Simulation summary

When La8Sn5S in I-4 is calculated with r²SCAN, the Fermi-level DOS projected onto La 5d orbitals (per eV per La atom) is 0.92, the Fermi-level DOS projected onto La 4f orbitals (per eV per La atom) is 0.075, the Fermi-level DOS projected onto Sn 5s orbitals (per eV per Sn atom) is 0.007, the Fermi-level DOS projected onto Sn 5p orbitals (per eV per Sn atom) is 0.13 and the Fermi-level DOS projected onto S 3p orbitals (per eV per S atom) is 0.041.
We ran r²SCAN+rVV10 shifted to the HSE06 gap on monoclinic K2SrMgBr6 in P2_1/c and found that its static refractive index n(0) is 1.74, its ε_inf is 3.02, its 589 nm refractive index is 1.77, its birefringence in the long-wavelength limit is 0.004, its 589 nm birefringence is 0.004 and its Abbe's number is 36.